Calculated properties

| Formula | Space group | Case | Method | Result |
|---|---|---|---|---|
| cubic V₃Se (vanadium selenide) | Pm-3n | using the Nb₃Se cell parameters | DFT (r2SCAN) | DOS near E_F (about ±0.2 eV) 0.890 states/eV per atom |
| 1T-TiS₂ | - | shear strain of +2.4% between the [1-100] and [11-20] directions | GFN1-xTB (tight binding) | lowest q = 0 optical phonon frequency ν_opt (minus sign if imaginary) 219.3 cm^-1 |